{"compound": "ThPt₂B₂C", "space_group": "#139", "method": "derived from r2SCAN and from Eliashberg theory (on PBEsol's linear response)", "thermodynamic critical field Hc at 0 K [mT]": 107}
{"compound": "ZnAu₂BrCl₃", "space_group": "#46", "method": "r2SCAN+rVV10", "formation enthalpy [eV per atom]": -0.7}
{"compound": "NaBiTeO₆", "space_group": "#149", "method": "DFT-HSE06", "theoretical minimum direct band gap [eV]": 3.14}
{"compound": "Er2AlSi2", "space_group": "Immm", "method": "PBEsol, Reuss's bound at 300 K", "Reuss-averaged bulk modulus at 300 K (PBEsol) [GPa]": 94}